Simulation summary

PET-OMat-S (machine-learned potential) run on Rb₂CuAuI₄Br₂ (space group Fmmm) (remark: doubtful: the cell and its end members may not have kept one structure) finished: alloy formation enthalpy from the I4/mmm parent compounds Rb₂CuAuI₆ and Rb₂CuAuBr₆ = 12.63 meV atom⁻¹
r2SCAN run on Rb₂CuAuIBr₅ (space group Fmm2) (remark: doubtful: the cell and its end members may not have kept one structure) finished: alloy formation enthalpy from the I4/mmm parent compounds Rb₂CuAuI₆ and Rb₂CuAuBr₆ = -1.934 meV atom⁻¹